DFT results

crystal; space group; system; method; ⁶⁷Zn electric quadrupole coupling e²qQ/h [MHz]; net spin within the atom's Voronoi cell [electrons]
InGaZnO4; P2/m; vacancy of Ga next to a vacancy of O, Ga and Zn ordered in rows, charge 0, spin 1/2, on the O site with 2 Ga and 2 Zn at a mean 1.99 Å, about C1 symmetry, nucleus: Zn with 4 O at 1.91 to 2.00 Å, 2.34 Å from the atom with the most spin; DD-PBE0 on HSE06 geometries; -14.4; 0.014